Calculated properties

Compound, Space group, System, Functional, Remark, Result
cubic TiSrO3, "Pm-3m, #221", "Zn(i), growth conditions chosen to minimise the dopant's formation energy, Zn chemical potential 0 eV referenced to the element", r2SCAN with HSE06 band edges + a hydrogenic model with r2SCAN's band mass, a lower state may be missing; not checked against measurements, "formation energy (charge +1, Fermi level at VBM) 1.92 eV; formation energy (charge 0, Fermi level at VBM) 5.25 eV"
"methylated amorphous SiO2 (a model of SiOCH), with 2.8 Si-CH3 and 1.4 OH per nm²", -, "reaction [C2H3O2]* + RuCp2 → C5H5* + [C2H3O2]Ru(C5H5) (RuCp2 = bis(cyclopentadienyl)ruthenium) at a full inhibitor layer of acetic acid (bound by AcOH + OH* → C2H3O2* + H2O; 0.7 per nm²), 1.45 nm² cell", ωB97M-V//r2SCAN+rVV10, "not checked against measurements; a higher saddle may lie on the way; from a constrained structure, not a true saddle; one patch of a glass that a learned potential made; the slab may have a lower form", ETS relative to the separated reactants 3.15 eV; transition-state energy relative to the adsorbed state 3.79 eV
bare (100) face of TiN, -, "reaction Ru(C6H6)(chd) → Ru(chd)* + C6H6* (Ru(C6H6)(chd) = (benzene)(1,3-cyclohexadiene)ruthenium) at a full inhibitor layer of butanethiol (bound by BuSH → C4H9S* + ½ H2; 5.6 per nm²), cell footprint 1.78 nm²", optB88-vdW//r2SCAN+rVV10, "not checked against measurements; from a constrained structure, not a true saddle; the inhibitors move aside, over an unknown barrier; the reference layer relaxed to a lower form", "ETS relative to the separated reactants 5.86 eV; ΔETS, inhibited minus uninhibited surface, each at its best site 6.84 eV"
pristine TiN(100) compared to amorphous Si3N4 bearing NH2 (4.3 nm⁻²) and NH (4.3 nm⁻²), -, "initial uptake of (benzene)(1,3-cyclohexadiene)ruthenium with no inhibitor, partial pressure of the precursor: 10 Pa", transition-state theory on r2SCAN+rVV10 (no better than guessing on published processes), "this method missed its lab check on sticking probabilities; first steps on ideal surfaces, not a film's selectivity; one patch of a glass that a learned potential made; the limits are for a further step that takes 1 s or no time; the slab has a lower form; this approach missed its lab check on selectivity; uptake on Si3N4 may be too low; uptake on TiN(100) may be too high", lower limit of log10 of the uptake rate on TiN(100) over that on Si3N4 at 150 °C 15.7; lower limit of log10 of the uptake rate on TiN(100) over that on Si3N4 at 250 °C 13.6; lower limit of log10 of the uptake rate on TiN(100) over that on Si3N4 at 350 °C 12.2; upper limit of lg(R_TiN(100)/R_Si3N4) at T = 150 °C 20.4; upper limit of lg(R_TiN(100)/R_Si3N4) at T = 250 °C 20.2; upper limit of lg(R_TiN(100)/R_Si3N4) at T = 350 °C 19.8
TiAl, P4/mmm, "slip by 1/2[1-10] on (111), under 2% compressive biaxial strain in the plane", RPBE on r2SCAN geometries, not checked against measurements, γus (normal and lateral relaxation) 520 mJ/m²
+2 charged peroxide defect (self-trapped holes) in amorphous indium gallium zinc oxide (In:Ga:Zn = 2:1:2), -, "on atoms within a few Å of an O site at the top of the valence band, originally bonded to Zn at 1.97 Å, Zn at 2.01 Å, In at 2.12 Å, In at 2.15 Å", HSE06, "a learned potential made the glass; not checked against measurements, and a related check on crystals missed; one site in one model", (2+/0) charge transition level below the CBM 1.82 eV; (2+/0) charge transition level above the VBM 0.49 eV
gas-phase dissociative electron attachment e⁻ + P(OEt)2 → P(OEt) + OEt⁻, -, -, ωB97M-V//ωB97X-D3(BJ), not checked against measurements, 0 K thermochemical limit for the reaction 2.05 eV
gas-phase reaction NbI → Nb + I, -, -, ωB97M(2)//PBE0-D3(BJ), not checked against measurements; spin-orbit coupling is treated only roughly, BDE at 298 K 308.0 kJ mol⁻¹
the reaction cyclo[CCHCH(O)CH2CH2CH]* + O* → cyclo[CCCH2CH2CH(O)CH]* + OH* on W(110), -, -, harmonic transition-state theory on RPBE//rev-vdW-DF2, -, "log10 k_fwd (s⁻¹ per site, unit coverages) at 200 °C 2.1; log10 k_fwd (s⁻¹ per site, unit coverages) at 300 °C 4.1; log10 k_fwd (s⁻¹ per site, unit coverages) at 400 °C 5.5; log₁₀(k_−1/s⁻¹), reverse step, per site with θ = 1 for each reacting adsorbate, T = 300 °C 7.4"
gaseous Ru(NH2), -, name: amidoruthenium, ωB97M-V//ωB97X-D3(BJ), -, E(cation//cation) − E(cation//neutral) 0.00 eV
amorphous WO3 with 4.1 OH per nm² (a model of tungsten's native oxide), -, "bis(2,4-dimethylpentadienyl)ruthenium adsorbed, 1.46 nm² cell, gas at 10 Pa", transition-state theory on HSE06-D3(BJ)//r2SCAN+rVV10, not checked against measurements; one patch of a glass that a learned potential made, "log10 of the fractional coverage of physisorbed or chemisorbed intact molecules in equilibrium with the gas at 250 °C, not counting reactions -3.2"
zinc-blende GaSb, -, "P(Sb), neutral charge state, defect density 1×10²⁰ cm⁻³", PBEsol (partly with r2SCAN force constants) + T-matrix and Boltzmann transport, the same calculation in r2SCAN missed its lab check; the host's gap nearly or wholly closes in this functional, decrease in the lattice contribution to the thermal conductivity at 300 K 28 %; excess thermal resistivity at 300 K 13 m K/kW